Calculated properties

We ran vdW-DF-cx on manganese monoxide (Cmc2_1, No. 36) ((001) in-plane biaxial strain of -1%) and found that its magnetic moment is 0.00 μ_B/atom.
We ran r2SCAN meta-GGA on Zn4MgSe3Te2 (Cm, No. 8) (ε_biax = +2% in the (001) plane, all other strains zero) and found that its static dielectric constant ε_0 is 10.0.